Simulation summary

Calculations on Ag2Ga3Al [C2/m] with r²SCAN yield an interband ε2 (0.5 eV) of 128, an interband ε2 (0.75 eV) of 107, an interband ε2 (1 eV) of 77, an interband ε2 (1.25 eV) of 56, an interband ε2 (1.5 eV) of 45 and an interband ε2 (2 eV) of 31. With r²SCAN, we obtain for LaInSnGe [Pmmm] an interband ε2 (0.5 eV) of 78, an interband ε2 (0.75 eV) of 48, an interband ε2 (1 eV) of 38, an interband ε2 (1.25 eV) of 33, an interband ε2 (1.5 eV) of 26 and an interband ε2 (2 eV) of 18. Calculations on ZrPd9In2 [P4/mmm] with r²SCAN yield an interband ε2 (3 eV) of 12 and an interband ε2 (5 eV) of 6.8. Calculations on orthorhombic Sc6Ni2Ag [#71] with r²SCAN yield an interband ε2 (0.5 eV) of 65, an interband ε2 (0.75 eV) of 45, an interband ε2 (1 eV) of 38, an interband ε2 (1.25 eV) of 33, an interband ε2 (1.5 eV) of 27 and an interband ε2 (2 eV) of 16. With r²SCAN, we obtain for monoclinic AuSi [#12] an interband ε2 (3 eV) of 21 and an interband ε2 (5 eV) of 8.0. With r²SCAN, we obtain for cubic ScZrPd2 [#225] an interband ε2 (3 eV) of 4.7 and an interband ε2 (5 eV) of 14. Calculations on tetragonal ZrTi2Pt9 [#123] with r²SCAN yield an interband ε2 (3 eV) of 35 and an interband ε2 (5 eV) of 8.6. With r²SCAN, we obtain for YPdPt2Si2 [P-3m1] an interband ε2 (3 eV) of 8.6 and an interband ε2 (5 eV) of 10. Calculations on rhombohedral Sn4As3 [#166] with r2SCAN+rVV10 yield an interband ε2 (0.5 eV) of 19, an interband ε2 (0.75 eV) of 19, an interband ε2 (1 eV) of 38, an interband ε2 (1.25 eV) of 68, an interband ε2 (1.5 eV) of 87 and an interband ε2 (2 eV) of 46. With r²SCAN, we obtain for orthorhombic La2NiGaSi2 [#44] an interband ε2 (3 eV) of 12 and an interband ε2 (5 eV) of 9.5. Calculations on hexagonal HfNiCuAl [#187] with r²SCAN yield an interband ε2 (0.5 eV) of 57, an interband ε2 (0.75 eV) of 51, an interband ε2 (1 eV) of 24, an interband ε2 (1.25 eV) of 13, an interband ε2 (1.5 eV) of 14 and an interband ε2 (2 eV) of 16. Calculations on tetragonal CaCu2Al2 [#129] with r²SCAN yield an interband ε2 (0.5 eV) of 101, an interband ε2 (0.75 eV) of 48, an interband ε2 (1 eV) of 24, an interband ε2 (1.25 eV) of 20, an interband ε2 (1.5 eV) of 14 and an interband ε2 (2 eV) of 11. Calculations on tetragonal Ta5Se2 [#139] with r2SCAN+rVV10 yield an interband ε2 (0.5 eV) of 41, an interband ε2 (0.75 eV) of 30, an interband ε2 (1 eV) of 25, an interband ε2 (1.25 eV) of 22, an interband ε2 (1.5 eV) of 27 and an interband ε2 (2 eV) of 18. With r²SCAN, we obtain for orthorhombic Sc5Pd4Ge6 [#71] an interband ε2 (3 eV) of 16 and an interband ε2 (5 eV) of 9.0. Calculations on tetragonal Sr2MgAu4Si3 [#115] with r²SCAN yield an interband ε2 (0.5 eV) of 45, an interband ε2 (0.75 eV) of 26, an interband ε2 (1 eV) of 18, an interband ε2 (1.25 eV) of 16, an interband ε2 (1.5 eV) of 13 and an interband ε2 (2 eV) of 14. Calculations on trigonal ScPd2Ga2Sn [#164] with r²SCAN yield an interband ε2 (3 eV) of 9.0 and an interband ε2 (5 eV) of 9.9.